{"compound": "BiIO2Pb", "space_group": "Cmcm", "method": "DD-r2SCANH with spin-orbit coupling", "difference between the lowest direct and fundamental band gaps (E_dir − Eg) in DD-r2SCANH [eV]": 0.27}
{"compound": "T2-B2Mo5Si", "method": "DFT (r2SCAN)", "spectral width of the hyperbolic region [eV]": 0.00, "C*": 8, "L* colour parameter": 79, "a* (+ red, − green)": 4, "colour coordinate b*": 7, "minimum plasma frequency over polarization directions [eV]": 4.63}
{"compound": "BaBi2Mg2", "space_group": "P-3m1", "system": "temperature: 300, bands: hse06, carriers: electrons, doping: 19", "method": "r2SCAN's bands fitted to HSE06's (with spin-orbit coupling)", "band gap used in the calculation (HSE06 with spin-orbit coupling) [eV]": 0.44}
{"compound": "LiMg2Tl", "space_group": "Fm-3m", "method": "DFT (r2SCAN)", "ρ(300 K) for 8 nm × 8 nm wire from r2SCAN [μΩ·cm]": 61.5}
{"compound": "LiSrBi", "space_group": "P4/nmm", "method": "PBEsol, quasi-harmonic to first order", "direction-averaged linear CTE at 300 K from PBEsol [ppm/K]": 20.1, "PBEsol Grüneisen parameter γ at 300 K": 1.36}
{"compound": "MgRhY2", "space_group": "Fm-3m", "method": "a learned potential, Reuss's bound at 300 K, on a structure that the potential relaxed and DFT didn't", "MLFF Reuss bound on the bulk modulus at T = 300 K [GPa]": 72.3}
{"compound": "In6S7", "space_group": "P21/m", "method": "DFT (r2SCAN)", "density [g/cm3]": 4.98, "energy relative to competing phases [meV atom⁻¹]": 23, "energy of cohesion [eV/atom]": 3.40}
{"compound": "CoLi2O3", "space_group": "Immm", "method": "r2SCAN+U", "total magnetic moment per atom [μB/atom]": 0.00}
{"compound": "LiSTl", "space_group": "P4/nmm", "method": "r2SCAN+rVV10", "total magnetic moment per atom [μB/atom]": 0.00}
{"compound": "Br4OW", "space_group": "I4", "method": "r2SCAN, of the electrons alone, at long wavelengths", "birefringence δ": 0.229, "refractive index (RI)": 2.467}
{"compound": "κ-Al2O3", "method": "DFT (r2SCAN)", "total magnetic moment per atom [μB/atom]": 0.00}
{"compound": "AlB2BiO6", "space_group": "C2", "method": "a learned potential, harmonic, on a structure that the potential relaxed and DFT didn't", "minimum optical mode frequency at Γ from a machine-learning force field (MLFF, imaginary modes negative) [cm^-1]": 114, "highest Γ-point phonon frequency without LO-TO splitting (machine-learning potential) [cm^-1]": 1456, "lowest phonon frequency at cell-doubling wavevectors from a machine-learning potential (negative if imaginary) [cm^-1]": 24, "MLIP minimum phonon frequency ω_min (negative if imaginary, otherwise 0) [cm^-1]": 0, "maximum phonon frequency (machine-learning potential) [cm^-1]": 1530, "average phonon frequency from a machine-learning interatomic potential [cm^-1]": 549}